First-principles data

SrO (P6_3/mmc) by optB88-vdW (remark: doubtful) -> bulk elastic modulus 75 GPa [observed: SrO (Fm-3m): bulk modulus = 89 GPa]